{"compound": "SrSbSe2F", "space_group": "P4/nmm, tetragonal", "system": "two-dimensional crystal, number of layers: 2", "method": "LDA", "calculated band gap [eV]": 0.00}
{"compound": "Cu5Pt (10-10) surface", "space_group": "P-3m1, trigonal", "system": "slab thickness = 6.8 Å", "method": "PBEsol", "work function [eV]": 4.82}
{"compound": "AlNaK2As2", "space_group": "Ibam, orthorhombic", "method": "PET-OMat-S (machine-learned potential)", "formation energy [eV per atom]": -0.57}
{"compound": "Sn3TiS4Se4", "space_group": "C2/m, monoclinic", "method": "LDA", "remark": "doubtful: it includes the strain energy of another functional's geometry", "formation energy [eV per atom]": -0.58}